DFT results

amorphous SiO2 surface bearing 4.1 OH groups per nm², reaction O-H* + RuCp2 → O-Ru(C5H5)* + CpH (RuCp2 = bis(cyclopentadienyl)ruthenium) at a full inhibitor layer of (dimethylamino)trimethylsilane (bound by SiMe3(NMe2) + H* → SiC3H9* + C2H7N; 2.8 per nm²), 1.45 nm² cell, gas at 10 Pa | transition-state theory on optB88-vdW//r2SCAN+rVV10 (remark: not checked against measurements; one patch of a glass that a learned potential made; the slab has a lower form; with estimated vibrations) | Arrhenius activation energy of the reaction from the adsorbed state (250 °C) 3.73 eV | log10 of the rate constant of the reaction from the adsorbed state in s⁻¹ (250 °C) -24.4 | log10 of the reverse rate constant in s⁻¹ (250 °C) 4.5 | log10 of the reaction probability per collision (250 °C) -34.9
free pair of neutral yttrium and lanthanum atoms, lowest electronic state found | scalar-relativistic r2SCAN | energy of the next electron configuration found above the lowest (1.8 Å apart) 0.28 eV | energy of the next electron configuration found above the lowest (2 Å apart) 0.02 eV | energy of the next electron configuration found above the lowest (2.2 Å apart) 0.20 eV | energy of the next electron configuration found above the lowest (2.4 Å apart) 0.02 eV
H migration at Mo(110) (toward the bulk), the most weakly bound atom of an adsorbed layer of 14.3 H atoms/nm² (8 per cell), with the others left on the surface, from its most stable site up to 2.15 Å deep to that 2.15 to 4.3 Å deep, no tunneling | RPBE + harmonic transition-state theory on rescaled rev-vdW-DF2 geometries and vibrations (remark: not checked against measurements) | log10 of the rate constant in s⁻¹ (200 °C) 8.9 | log10 of the rate constant in s⁻¹ (300 °C) 9.7 | log10 of the rate constant in s⁻¹ (400 °C) 10.2
amorphous HfO2 surface bearing 6.7 OH groups per nm², reaction HfCl4 → HfCl3* + Cl* at a full inhibitor layer of 2,2,6,6-tetramethyl-3,5-heptanedione (enol) (bound by Hthd + OH* → C11H19O2* + H2O; 1.7 per nm²), less one molecule per cell,, 1.19 nm² cell, gas at 10 Pa | transition-state theory on r2SCAN+rVV10 (remark: not checked against measurements; one patch of a glass that a learned potential made; the product can fall back, so it assumes a further step that takes 1 s; with estimated vibrations) | log10 of the net rate per site in s⁻¹, ignoring competing reactions (150 °C) 1.3 | log10 of the net rate per site in s⁻¹, ignoring competing reactions (250 °C) 1.2 | log10 of the net rate per site in s⁻¹, ignoring competing reactions (350 °C) 1.2
amorphous Al2O3 surface bearing 7.2 OH groups per nm², reaction O-H* + MoO2Cl2 → O-MoO2Cl* + HCl at a full inhibitor layer of chlorotrimethylsilane (bound by SiMe3Cl + H* → SiC3H9* + HCl; 2.7 per nm²), less one molecule per cell,, 1.11 nm² cell, gas at 10 Pa | transition-state theory on r2SCAN+rVV10 (remark: not checked against measurements; one patch of a glass that a learned potential made; the slab has a lower form; with estimated vibrations) | log10 of the rate constant of desorption of the gaseous product in s⁻¹ (400 °C) 13.0 | log10 of the reaction probability per collision (400 °C) -4.1
antipolar o-phase of Hf0.5Zr0.5O2 with space group P 2_1/b 2_1/c 2_1/a (Pbca), clamped to the polar phase's (001) plane at +2% biaxial strain, in its own lowest orientation, one quasi-random Hf16Zr16O64 cell | r2SCAN+rVV10 (remark: not checked against measurements) | shortest edge of the pseudocubic cell 4.934 Å | middle edge of the pseudocubic cell 5.141 Å | longest edge of the pseudocubic cell 5.355 Å
gaseous Ru(CO)(PMe3)⁺, doublet, cation of: carbonyl(trimethylphosphine)ruthenium | ωB97X-D3(BJ) | Hirshfeld charge on the Ru atom 0.46 e | Hirshfeld charge on the carbonyl ligand 0.01 e | Hirshfeld charge on the trimethylphosphine ligand 0.53 e | Hirshfeld spin population on the Ru atom 0.99 | Hirshfeld spin population on the carbonyl ligand 0.00 | Hirshfeld spin population on the trimethylphosphine ligand 0.01
zinc-blende Ge0.5Si0.5, Bi at the Si position, ordered model, charge +1, no free-carrier scattering, 1e20 defects/cm³, 300 K, relaxation-time approximation | HSE06 (partly with r2SCAN force constants) + T-matrix and Boltzmann transport (remark: the same calculation in r2SCAN missed its lab check on dopants that give free carriers; from a small supercell, whose images affect the defect strongly; the real, disordered material conducts heat much less well) | phonon frequency (below which 50% of the heat is carried) 2.6 THz | phonon mean free path (below which 50% of the heat is carried) 110 nm
gallium substituting for a single nickel atom 3.8 Å beneath the nickel-terminated (100) surface of delta-Ni2Si, axes b < a < c, Ga relaxes off the site | rev-vdW-DF2 (remark: a host atom moved far off its site) | height of Ga above the clean surface's top atoms -1.80 Å | displacement of Ga from the lattice site 2.00 Å | distance from Ga to the nearest Ni 2.33 Å | distance from Ga to the nearest Si 2.49 Å | Bader charge of Ga 0.34 e | largest displacement of a host atom 1.30 Å
Cl_Si defect in the topmost plane of the Si-terminated (10-12) surface of TaSi2, Cl relaxes off the site | BEEF-vdW on rescaled rev-vdW-DF2 geometries (remark: the same calculation in rev-vdW-DF2 missed its lab check on pure metals) | substitution energy (Cl taken from gaseous HCl minus ½ H2, Si returned to solid Si) -0.72 eV | segregation energy (from the like site 4.2 Å deep, negative if this site is favored) -4.35 eV
amorphous In-Ga-Zn oxide (In:Ga:Zn = 5:1:6), Zn atom (bonded to 4 O; 2.40 Å from the defect) at an O vacancy (charge 0; the missing O was bonded to 2 In and 2 Zn; nearest metals Zn at 1.7 Å, In at 1.8 Å, In at 2.0 Å, Zn at 2.4 Å and Zn at 3.1 Å) | LAK on r2SCAN geometries (remark: such values missed their lab check; a learned potential made the glass) | quadrupole coupling C_Q of ⁶⁷Zn 45.0 MHz
reaction Ti(cyclo[CCHCHCHCH])Cl3* → TiCl3* + cyclo[CCHCHCHCH]* on Al-terminated γ-TiAl(110) | optB88-vdW//rev-vdW-DF2 (remark: this method puts whole depositions too far uphill) | reaction energy (each species adsorbed separately) 0.50 eV